crystal & symmetry & system & functional & remark & result \\
\hline
K₄AgCl₅(100) surface & I4 & 9.5 Å slab & DFT-HSE06 & - & average distance from each atom to its closest neighbor 2.855 Å; film thickness measured between the outermost atomic centers 8.986 Å; shortest interatomic distance 2.608 Å \\
BaIn4Sb2 & C2/m & neutral Sb interstitial, 28-atom cell, from the pure elements & DFT-HSE06 & doubtful: it includes the strain energy of another functional's geometry & E_form 1.07 eV \\
LiNi₂Si(110) surface & Fm3̄m & 5.8 Å slab & DFT-HSE06 & - & theoretical bandgap 0.00 eV \\
Co₄Ag₅Cu₃ & P3m1 & Au_Ag defect (site 5 of 5), Au doping level: 5% & DFT-r2SCAN & - & N(E) within ~0.4 eV of EF 0.557 states/eV per atom; near-EF spin polarization -49.70 %; total spin moment per cell 31.3 μ_B; largest atomic spin magnetic moment 2.108 μ_B \\